H6PdRb2 (Fm-3m) was studied in LDA, where its static dielectric constant equals 5.6. Within r2SCAN+D3(BJ)-ATM, Au2BaO4 (I41/a) (uniaxially strained by -1.2% along [001]) is found to have a static dielectric constant of 9.9. ordered Mg0.25Cd0.5Hg0.25S (Pm) (+2.4% strain along [001], no Poisson relaxation) was studied in r²SCAN, where its static dielectric constant equals 10.7. Within r2SCAN+D3(BJ)-ATM, NaLi2AsBr6 (R-3) is found to have a static dielectric constant of 12.6. CuLuO2 (R-3m) was studied in r2SCAN+D3(BJ)-ATM, where its static dielectric constant equals 10.4. ordered Mg0.25Zn0.75Se0.75Te0.25 (Amm2) (-1.5% equibiaxial strain in (001)) was studied in PBEsol (remark: doubtful), where its static dielectric constant equals 9.8. Within r2SCAN+D3(BJ), ordered CsNa1.5Li0.5Sb0.5As0.5 (Pm) (remark: doubtful) is found to have a static dielectric constant of 11.4. Within r²SCAN, Ag2F6Pt (R-3) (+1.5% shear deformation between [1-100] and [0001]) is found to have a static dielectric constant of 6.4. Within r2SCAN+D3(BJ), GaKS4Sn (I-4) is found to have a static dielectric constant of 7.4. Ag2Cs2Te4Ti (C222) was studied in PBEsol (remark: doubtful), where its static dielectric constant equals 10.2. ordered Sn0.75Ge0.25O2 (P-4m2) (-1% equibiaxial strain in (110)) was studied in r2SCAN+D3(BJ)-ATM, where its static dielectric constant equals 14.7. Within r²SCAN, ordered K0.5Rb0.5MgSb (P4mm) is found to have a static dielectric constant of 11.0.